crystal  symmetry  system  functional  remark  result
chalcopyrite magnesium silicon phosphide  -  -4.5% [110] uniaxial strain  GGA-PBEsol  -  harmonic average of the effective mass of holes over crystal directions 0.439 mₑ; energy difference ΔE with respect to the unstrained lattice 10.26 meV/atom; uniaxial tensile stress (negative in compression) -3.555 GPa
Ag2BiSbO4  C2  in the unit cell of K2BiSbO4  HSE  doubtful  harmonic average of the effective mass of holes over crystal directions 1.598 mₑ
In3Ga2AlP6  Pm  sheared by +4.5% between the [010] and [100] axes  GGA-PBEsol  -  harmonic average of the effective mass of holes over crystal directions 0.210 mₑ; energy difference ΔE with respect to the unstrained lattice 7.446 meV/atom; σ_shear 2.340 GPa
H6SeSBr2  R3m  (0001)-plane biaxial strain: +0.5%  HSE06+D3  doubtful  harmonic average of the effective mass of holes over crystal directions 0.826 mₑ
C4Cl4S3  P-1  -  HISS+SOC  doubtful  harmonic average of the effective mass of holes over crystal directions 2.396 mₑ
ordered Cd0.5Zn0.5SiO3  P3m1  -  r²SCAN  doubtful  harmonic average of the effective mass of holes over crystal directions 1.093 mₑ
YLu2TaO7  Cmcm  +2.25% biaxial strain in the (001) plane, other dimensions held  GGA-PBEsol  -  harmonic average of the effective mass of holes over crystal directions 1.562 mₑ; energy difference ΔE with respect to the unstrained lattice 14.28 meV/atom; average in-plane stress (tensile positive) 7.996 GPa
BaMgAsO4F  C2/c  -  HSE  doubtful  harmonic average of the effective mass of holes over crystal directions 2.354 mₑ
C6H3F3  C2/c  at 2 GPa  DFT-LDA  doubtful  harmonic average of the effective mass of holes over crystal directions 3.617 mₑ
Ga2SeS  -  sheet  GGA-PBEsol  -  harmonic average of the effective mass of holes over crystal directions 3.158 mₑ
HgIn4P4S  R3m  -  GGA-PBEsol  -  harmonic average of the effective mass of holes over crystal directions 0.111 mₑ
Na3Ba3Sb2Bi  P-62m  +3.6% shear strain between [11-20] and [0001]  r²SCAN  -  harmonic average of the effective mass of holes over crystal directions 0.286 mₑ; energy difference ΔE with respect to the unstrained lattice 3.427 meV/atom; σ_shear 0.845 GPa
HfO3  Cmcm  -0.5% biaxial strain in the (010) plane  r2SCAN+D3(BJ)  doubtful  harmonic average of the effective mass of holes over crystal directions 3.453 mₑ
ordered Si1.5Ge0.5C  Cmc21  -0.5% [100] uniaxial strain  GLLB-SC  -  harmonic average of the effective mass of holes over crystal directions 0.553 mₑ
MgCdZn4Te6  Cm  -  r²SCAN  -  harmonic average of the effective mass of holes over crystal directions 0.312 mₑ
Ag2MgCl2Br2  Cmmm  -  HSE  doubtful  harmonic average of the effective mass of holes over crystal directions 0.599 mₑ
SnS2 (tin disulfide)  -  2D sheet, -2.4% equibiaxial in-plane strain  r²SCAN  -  harmonic average of the effective mass of holes over crystal directions 0.444 mₑ; energy difference ΔE with respect to the unstrained lattice 15.09 meV/atom; avg. in-plane σ2D (tension > 0) -2.677 N/m
Mg2Cd5Se7  R3m  -  r²SCAN  -  harmonic average of the effective mass of holes over crystal directions 0.376 mₑ
α-lead(II) oxide  P4/nmm  sheared by +2.25% between the [100] and [001] axes  optB86b-vdW  -  harmonic average of the effective mass of holes over crystal directions 2.855 mₑ; energy difference ΔE with respect to the unstrained lattice 0.623 meV/atom; σ_shear 0.443 GPa
LiLuNiPb  F-43m  (001)-plane biaxial strain: +1.5%  DFT-LDA  doubtful: the gap is so narrow that the bands may be inverted  harmonic average of the effective mass of holes over crystal directions 0.219 mₑ
MgWO4  I41/a  -  HSE  doubtful  harmonic average of the effective mass of holes over crystal directions 1.708 mₑ
Ba4Hf3Se10  I4/mmm  -  r2SCAN+D3(BJ)  -  harmonic average of the effective mass of holes over crystal directions 0.666 mₑ
Mg6MnO8  Fm-3m  -  r²SCAN  doubtful  harmonic average of the effective mass of holes over crystal directions 4.463 mₑ
Ge2HfCl7F  Cm  -  rev-vdW-DF2  doubtful  harmonic average of the effective mass of holes over crystal directions 1.370 mₑ